hybrid DFT (HSE06) predicts that Te-site Cl (ClTe) (3-fold site) in a sheet of As2Te3 (16.7% Cl doping) (remark: doubtful) has a work function of 5.1 eV.

hybrid DFT (HSE06) gives the (100) face of V3W2Mo3 intermetallic (space group Immm, #71) (film thickness 6.1 Å) a work function of 4.1 eV.

DFT (PBEsol) gives the (101) face of Pt4NiAu intermetallic (space group P4/mmm, #123) (film thickness 10.7 Å) a work function of 5.3 eV.

r²SCAN+D3(BJ) predicts that a freestanding sheet of palladium bromide PdBr3 (space group C2/m, #12) (thickness of 2 layers) has a work function of 6.0 eV.

DFT (r2SCAN) predicts that the (010) face of nickel silicide Ni5Si (space group Cmmm, #65) (film thickness 15.3 Å) (remark: doubtful) has a work function of 4.9 eV.

DFT (PBEsol) gives Ga-site Zn (ZnGa) (6-fold site) in a sheet of gallium sulfide Ga2S3 (1 in every 16 substituted) (remark: doubtful) a work function of 6.6 eV.

DFT (r2SCAN) predicts that the (100) face of TiPd2Au4 intermetallic (space group C2/m, #12) (film thickness 4.5 Å) has a work function of 5.0 eV.

HSEsol gives the (100) surface of TaFe2Pt (space group I-4m2) (7.4 Å film) (remark: doubtful) a work function of 4.6 eV.

HISS+SOC predicts that a film with its surfaces parallel to the (110) planes of Hf2ZnIn intermetallic (film thickness ~8 Å) has a work function of 4.0 eV.

HISS gives the (010) face of Rh2CuAl8 intermetallic (space group C2/m, #12) (film thickness 13.6 Å) a work function of 4.4 eV.

hybrid DFT (HSE06) gives the (11-20) face of PtNi3 intermetallic (space group R-3m, #166) (film thickness 6.5 Å) (remark: doubtful) a work function of 4.4 eV.

DFT (r2SCAN) gives the (110) surface of Zr5RhZn4 (space group P4/mmm) (9.4 Å film) a work function of 4.1 eV.